[DD-PBE0 on HSE06 geometries] AlN, Cd substitutional on Al (CdAl), charge 0, spin 1/2, about C3v symmetry, nucleus: Al with 4 N at 1.89 to 1.90 Å, 2.8 Å from the atom with the most spin: e²qQ/h of ²⁷Al = 1.39 MHz, net unpaired spin inside the atomic Voronoi polyhedron = -0.003 electrons